compound, space group, system, functional, remark, result
rhombohedral Sn4Ge5Si5, R3m, (0001)-plane biaxial strain: -1%, DFT (r2SCAN), -, length of lattice vector a 4.101 Å; lattice parameter c 71.31 Å; crystal density 4.693 g cm⁻³; average nearest-neighbor distance 2.484 Å; shortest center-to-vertex distance in the Ge coordination polyhedron 2.396 Å; longest Ge–X distance (X = first-shell neighbor) 2.645 Å
tetragonal TiNbO4, I-4m2, in the HfNbO4 lattice, EV93, "doubtful: the cells may be in different spin or electronic states, so their differences needn't come from the stated change", density of electronic states g(E) within roughly 0.2 eV on either side of the Fermi level 0.494 states/eV per atom
Al3PAs2, I-4m2, -, WC, doubtful, effective mass of electrons 0.31 m₀
orthorhombic Ge2SeTe, Pmn2_1, (010)-plane biaxial strain: -1.2%, GLLB-SC, -, theoretical bandgap 0.4 eV